Calculated properties

non-crystalline InGaZnO4 formed by cooling at 270 kelvin per picosecond, O atom (bonded to 2 In and 1 Zn at 1.87 to 2.10 Å), defect-free, quenched sample 4 by r2SCAN with semicore states (remark: such values missed their lab check; a learned potential made the glass) => oxygen-17 quadrupolar coupling C_Q 3.58 MHz